Calculated properties

- BP (I-4m2), under +1.6% of biaxial strain in the (001) plane: PBE lattice constant a 3.266 Å, lattice constant c 4.519 Å
- ZrTaAlC (P-3m1): PBE lattice constant a 3.208 Å, lattice constant c 14.24 Å
- Ti4S2Se3Te3 (P3m1), As substituting for Te (site 3 of 3), 1 in 9: PBE+D3(BJ) lattice constant a 3.448 Å, lattice constant c 25.61 Å, mean distance from the doped site to its 3 nearest neighbours 2.704 Å, change in volume per atom -1.513 %
- SiGe (R-3m): r2SCAN lattice constant a 3.925 Å, lattice constant c 19.24 Å
- BeGeP2 (Cm): PBE lattice constant a 6.412 Å, lattice constant b 3.703 Å, lattice constant c 6.387 Å, density 3.337 g/cm³, mean distance to the nearest neighbour 2.221 Å, mean distance from P to its 4 nearest neighbours 2.278 Å
- AgInTe2 (R3m): PBE lattice constant a 4.662 Å, lattice constant c 22.46 Å, density 5.631 g/cm³, mean distance to the nearest neighbour 2.801 Å, shortest distance between two atoms 2.749 Å [observed: AgInTe2 (chalcopyrite, I-42d): density 6.12 g/cm³ (X-ray)]
- Mg5Zn2O7 (R-3m), Li substituting for Mg (site 2 of 3), 20% Li: PBEsol lattice constant a 2.985 Å, lattice constant c 51.13 Å, mean distance from the doped site to its 6 nearest neighbours 2.156 Å, change in volume per atom -0.642 %
- CsKS (F-43m): PBEsol lattice constant a 7.713 Å, density 2.954 g/cm³, mean distance to the nearest neighbour 3.340 Å, shortest distance between two atoms 3.340 Å
- Sc5InN6 (C2/m): r2SCAN lattice constant a 14.00 Å, lattice constant b 3.212 Å, lattice constant c 6.400 Å, density 5.020 g/cm³, mean distance to the nearest neighbour 2.238 Å, β of the conventional cell 103.2 °
- Sc2InN3 (P-3m1): PBEsol lattice constant a 3.218 Å, lattice constant c 7.769 Å, density 5.880 g/cm³, mean distance to the nearest neighbour 2.246 Å, shortest distance between two atoms 2.228 Å
- Si7CGe6 (Cm): LDA lattice constant a 12.48 Å, lattice constant b 3.780 Å, lattice constant c 11.32 Å, β of the conventional cell 95.55 °
- CuRh2Se4 (I41/amd), Bi_Se center, 1 in 16: r2SCAN lattice constant a 7.323 Å, lattice constant c 10.33 Å, mean distance from the doped site to its 4 nearest neighbours 2.658 Å, change in volume per atom 1.243 %
- ordered Mg0.75Zn0.25O (Pm-3m), In_Zn center, 1 in 4: PBE lattice constant a 4.333 Å, mean distance from the doped site to its 6 nearest neighbours 2.226 Å, change in volume per atom 4.337 %
- BeCdZn2S4 (P3m1): PBEsol lattice constant a 3.761 Å, lattice constant c 12.54 Å
- ordered WSe0.25Te1.75 (P3m1), Nb_W center (site 2 of 4), 1 in 12: rVV10 lattice constant a 3.577 Å, lattice constant c 28.15 Å, mean distance from the doped site to its 6 nearest neighbours 2.804 Å, change in volume per atom 0.308 %
- HfTe2 (P-3m1), Cl_Te center, 1 in 18: PBE+D3(BJ) lattice constant a 3.866 Å, lattice constant c 6.604 Å, mean distance from the doped site to its 3 nearest neighbours 2.677 Å, change in volume per atom -0.319 %